Calculated properties

Calculations on the band of the rock of NH2 bonded to Al (6 modes per cell) at the reacting site before the step N-H* + HfCl4 → N-HfCl3* + HCl on AlN(10-10) slab with a single H adsorbed on every top-layer N and a single NH₂ on every top-layer Al (0.9 nm² cell) with r2SCAN+rVV10 yield a participation of the named motion in the band of 67 %.
Calculations on the band of the skeletal bend at N bonded to two C and two Ir (mixed with the skeletal bend at Ir bonded to 9 Ir and N; antisymmetric Ir-N stretch of N bonded to two C and two Ir; the 2nd highest in wavenumber of 3 such; one mode per cell) at the reacting site after the step Hf(NMe2)4 → Hf(NMe2)3* + NMe2* on bare (111)-oriented Ir (1.0 nm² cell) with r2SCAN+rVV10 (remark: the product may have lower forms) yield a participation of the named motion in the band of 47 %.
With r2SCAN+rVV10, we obtain for the band of the Si-O stretch of OH bonded to Hf and Si (one mode per cell) at the reacting site before the step O-H* + O-HfCl3* → (O)2HfCl2* + HCl (earlier: HfCl4 binds at O-H and loses Cl as HCl) on amorphous SiO₂ with a surface OH density of 4.1 nm⁻² (1.5 nm² cell) (remark: one small patch, and a learned potential made the glass) a participation of the named motion in the band of 76 %.
With r2SCAN+rVV10, we obtain for the band of the wag of CH2 bonded to three Mo (one mode per cell) at the reacting site after the step Me* → CH2* + H* (earlier: Me is adsorbed alone) on bare (110)-oriented Mo (1.1 nm² cell) (remark: the product may have lower forms) a participation of the named motion in the band of 80 %.
Calculations on the band of the wag of SiH2 bonded to N and O (one mode per cell) at the reacting site before the step O-SiH2(NHtBu)* + H2O → O-SiH2(OH)* + tBuNH2 (earlier: SiH2(NHtBu)2 binds at O-H and loses NHtBu as tBuNH2) on amorphous InGaZnO₄ with a surface OH density of 6.9 nm⁻² (1.2 nm² cell) with r2SCAN+rVV10 (remark: one small patch, and a learned potential made the glass) yield a participation of the named motion in the band of 79 %.
With r2SCAN+rVV10, we obtain for the band of the skeletal bend at CH bonded to two C and Ru (mixed with the skeletal bend at Ru bonded to five C and four Ta; bend of CH bonded to two C and Ru; the higher in wavenumber of 2 such; 2 modes per cell) at the reacting site after the step RuCp2 → Ru(C5H5)* + C5H5* on bare Ta(110) (1.2 nm² cell) (remark: the product may have lower forms) a participation of the named motion in the band of 55 %.
With r2SCAN+rVV10, we obtain for the band of the twist of NH2 bonded to Hf and Si (mixed with the wag of NH2 bonded to Hf and Si; 2 modes per cell) at the reacting site before the step N-HfCl3* + N2H4 → N-HfCl2(NHNH2)* + HCl (earlier: HfCl4 binds at N-H and loses Cl as HCl) on β-Si₃N₄(0001) with NH₂ and NH coverages of 6.0 and 6.0 nm⁻² (1.5 nm² cell) a participation of the named motion in the band of 67 %.
Calculations on the band of the skeletal bend at CH bonded to two C (the 3rd highest in wavenumber of 4 such; one mode per cell) at the reacting site after the step O-H* + SiPh(OMe)3 → O-SiPh(OMe)2* + MeOH on hydroxylated α-Al₂O₃(0001) with a bridging OH density of 15.3 nm⁻² (1.4 nm² cell) with r2SCAN+rVV10 (remark: the product may have lower forms) yield a participation of the named motion in the band of 59 %.
With r2SCAN+rVV10, we obtain for the band of the rock of CH3 bonded to C (the higher in wavenumber of 2 such; one mode per cell) at the reacting site after the step Pt(MeCp)Me3 → Pt(MeCp)Me2* + Me* on O/Ru(0001) at θ = 1/4 ML, hcp hollow sites, (2×2) (1.0 nm² cell) (remark: the product may have lower forms) a participation of the named motion in the band of 71 %.
Calculations on the band of the skeletal bend at N bonded to two C and two W (mixed with the antisymmetric W-N stretch of N bonded to two C and two W; the lower in wavenumber of 2 such; one mode per cell) at the reacting site after the step SiMe3(NMe2) → SiMe3* + NMe2* on W(110) bearing 0.5 ML O at threefold hollow sites in a (2×1) arrangement (1.1 nm² cell) with r2SCAN+rVV10 (remark: the product may have lower forms) yield a participation of the named motion in the band of 48 %.
Calculations on the band of the antisymmetric Hf-O stretch of O bonded to three Hf and Mo (mixed with the Mo-O stretch of OH bonded to Hf and Mo; the 3rd highest in wavenumber of 3 such; one mode per cell) at the reacting site after the step O-MoF5* + H2O → O-MoF4(OH)* + HF (earlier: MoF6 binds at O-H and loses F as HF) on hydroxylated m-HfO₂(-111) with 2.3 terminal and 2.3 bridging OH groups per nm² (1.3 nm² cell) with r2SCAN+rVV10 (remark: other bonds also changed, which the equation doesn't show; the product may have lower forms; less sure, as it couples to atoms that were held) yield a participation of the named motion in the band of 27 %.
Calculations on the band of the bend of OH bonded to Ti (mixed with the Ti-O stretch of OH bonded to Ti; the 2nd highest in wavenumber of 4 such; 2 modes per cell) on hydroxylated anatase TiO₂(001) at a terminal-OH coverage of 4.7 per square nanometre (1.3 nm² cell) with r2SCAN+rVV10 (remark: the real surface's full reconstruction is left out) yield a participation of the named motion in the band of 68 %.
Calculations on the band of the bend of SiH bonded to four Si (mixed with the bend of GeH bonded to three Si; 2 modes per cell) at the reacting site before the step H* + H* → H2(g) (at an adatom and the nearest rest atom (Si-H and Ge-H)) on otherwise clean Si(111)-2×2 with adatoms (1.5 nm² cell) with r2SCAN+rVV10 yield a participation of the named motion in the band of 77 %.
With r2SCAN+rVV10, we obtain for the band of the In-O stretch of O bonded to Hf and three In (mixed with the In-O stretch of O bonded to Hf and two In; symmetric Hf-Cl stretch of Cl bonded to Hf; one mode per cell) at the reacting site after the step HfCl4 → HfCl3* + Cl* on bare cubic bixbyite In₂O₃(111) (1.8 nm² cell) (remark: the product may have lower forms; less sure, as it couples to atoms that were held) a participation of the named motion in the band of 46 %.
With r2SCAN+rVV10, we obtain for the band of the rock of CH3 bonded to C (mixed with the rock of CH2 bonded to C and N; the 2nd highest in wavenumber of 3 such; one mode per cell) at the reacting site after the step Ge-H* + Hf(NEtMe)4 → Ge-Hf(NEtMe)3* + HNEtMe on H-passivated Ge(100)-2×1 surface made up of H–Ge–Ge–H dimers (1.3 nm² cell) (remark: the product may have lower forms) a participation of the named motion in the band of 46 %.
With r2SCAN+rVV10, we obtain for the band of the symmetric Si-Cl stretch of Cl bonded to Si (mixed with the Si-Si stretch of SiH bonded to two Cl and Si; one mode per cell) at the reacting site after the step SiH2Cl2(g) → SiHCl2* + H* (at the two atoms of one dimer (bare Si and bare Si)) on clean Si₀.₅Ge₀.₅(001) with the 2×1 reconstruction (2.5 nm² cell) (remark: the product may have lower forms) a participation of the named motion in the band of 60 %.
Calculations on the band of the torsion of SH bonded to Zn (mixed with the torsion of SH2 bonded to Zn; one mode per cell) at the reacting site before the step S-H* + HfCl4 → S-HfCl3* + HCl on H₂S/zb-ZnS(110) (one molecule per top-layer Zn, 1/3 dissociated into SH and H) (1.2 nm² cell) with r2SCAN+rVV10 (remark: less sure, as it couples to atoms that were held) yield a participation of the named motion in the band of 76 %.